Calculated properties

With r2SCAN, we obtain for Ti₆Au₂ON (Fm3̄m, #225) a states at the Fermi level of 0.42 per eV per atom.
With r2SCAN, we obtain for Sr₃Rh₃As₂ (Pnma, #62) a states at the Fermi level of 0.36 per eV per atom.
With r2SCAN, we obtain for Ti₂MnNi₂Al₅ (P4/mbm, #127) a states at the Fermi level of 0.46 per eV per atom.
Calculations on NpFe₄Al₈ (I4/mmm, #139) with r2SCAN yield a states at the Fermi level of 0.45 per eV per atom.
Calculations on FeNi₁₅Ge₄ (P4/mmm, #123) with r2SCAN yield a states at the Fermi level of 0.46 per eV per atom.
Calculations on Y₂Ru₂Zn₃ (C2/m, #12) with r2SCAN yield a states at the Fermi level of 0.66 per eV per atom.
Calculations on BaGdO₃ (Imma, #74) with r2SCAN yield a states at the Fermi level of 0.29 per eV per atom.
With r2SCAN, we obtain for Hf₃Ni₇ (P1̄, #2) a states at the Fermi level of 0.60 per eV per atom.